Computed values

PbBiBS$_{4}$ (space group P2$_{1}$) by r2SCAN+rVV10 → occupation n_2p per B atom 2.3, occupation n_3p per S atom 4.5, occupied S 3p band center relative to the valence band maximum -2.21 eV
Ba$_{3}$Pd$_{4}$Bi$_{4}$ (space group Immm) by r2SCAN+rVV10 → colour parameter L* 69, CIELAB red-green coordinate a* 6, b* coordinate in CIELAB colour space 4, CIELAB chroma C* 7
CuMgPt$_{2}$O$_{6}$ (space group Cmmm) by r2SCAN+U → formation energy relative to the convex hull 0.0 meV/atom, theoretical density 8.79 g/cc, heat of formation with spin-orbit effects included -1.260 eV atom⁻¹
HfNbRu$_{2}$ (space group P4/mmm) by r2SCAN → Hf 5d contribution to N(E$_{F}$) in states per eV per Hf atom 0.21, Nb 4d contribution to N(E$_{F}$) in states per eV per Nb atom 1.22, Ru 4d contribution to N(E$_{F}$) in states per eV per Ru atom 0.75
KNbOI$_{4}$ (space group C2) by r2SCAN+rVV10 → conduction-band effective mass at 10° from the c axis 0.62 m_0, effective electron mass at 10° to the a* axis 3.9 m_0, electron m* (∥ b) 6.2 m_0
MgPd$_{3}$Sb (space group P2/m) by r2SCAN → Im ε$_{inter}$ at ħω = 3 eV 10, Im ε$_{inter}$ at ħω = 5 eV 4.9
Y2TeSeS (space group C2/m) by r2SCAN+rVV10 → average volume per atom 28.8 Å³/atom
C4H6O3 (space group P21/c) by r2SCAN+rVV10 shifted to the HSE06 gap → refractive index at 589 nm for light polarized nearly perpendicular to the ab plane 1.52, RI at 589 nm (vibration direction 3° from a) 1.64, n (E ∥ b, λ = 589 nm) 1.65
BaTaSbS$_{6}$ (space group P312) by r2SCAN+rVV10 → modulus of rigidity 12.3 GPa, Young's modulus E 33.8 GPa, ν 0.37, theoretical density 4.31 g/cc, bulk modulus B 39.2 GPa, universal anisotropy factor A$_{U}$ 7.1
Rb$_{2}$PaOs$_{3}$O$_{12}$ (space group C2) by r2SCAN → occupation n_4p per Rb atom 6.0, centre of gravity of the occupied Rb 4p states with respect to the Fermi energy -10.67 eV, occupation n_6d per Pa atom 1.6, centre of gravity of the occupied Pa 6d states with respect to the Fermi energy -4.48 eV, occupation n_5f per Pa atom 1.5, centre of gravity of the occupied Pa 5f states with respect to the Fermi energy -2.88 eV
Sr$_{2}$IrSn$_{6}$ (space group Amm2), iridium-193 Mössbauer spectra by r2SCAN → Ir IS vs. Ir metal -0.32 mm/s
SrLa$_{2}$Ga$_{2}$ (space group P4/mbm) by r2SCAN → largest on-site spin moment (sphere-integrated) 0.10 μ_B